Computed values

La2MgPd4Ga3 [P-4m2] by r²SCAN -> ε1 at 633 nm -6.9, imaginary part of the dielectric function at 633 nm 8.8
Ca2HfPt7As3 [I-4m2] by r²SCAN -> ε1 at 633 nm 2.0, imaginary part of the dielectric function at 633 nm 20
LaPtAgAl5 [Imm2] by r²SCAN -> ε1 at 633 nm 3.0, imaginary part of the dielectric function at 633 nm 29
Ca2YPt4Ga3 [P-4m2] by r²SCAN -> ε1 at 633 nm -6.2, imaginary part of the dielectric function at 633 nm 13
Ca4LaSe5 [I4/mmm] by r2SCAN+rVV10 -> ε1 at 633 nm 3.7, imaginary part of the dielectric function at 633 nm 1.0
V5Mo [P-3m1] by r²SCAN -> ε1 at 633 nm 0.41, imaginary part of the dielectric function at 633 nm 25
LaMgCoGa2 [P4/mmm] by r²SCAN -> ε1 at 633 nm 7.2, imaginary part of the dielectric function at 633 nm 20
MgFeRhPd [F-43m] by r²SCAN -> ε1 at 633 nm -0.11, imaginary part of the dielectric function at 633 nm 21
Au7Zn [Fm-3m] by r²SCAN -> ε1 at 633 nm -13, imaginary part of the dielectric function at 633 nm 4.1
Ca4IrZn3 [Pmm2] by r²SCAN -> ε1 at 633 nm -6.1, imaginary part of the dielectric function at 633 nm 12
Ca2YScTe4 [P2/m] by r2SCAN+rVV10 -> ε1 at 633 nm 2.7, imaginary part of the dielectric function at 633 nm 2.0
YRu2Ge2 [I4/mmm] by r²SCAN -> ε1 at 633 nm 5.1, imaginary part of the dielectric function at 633 nm 16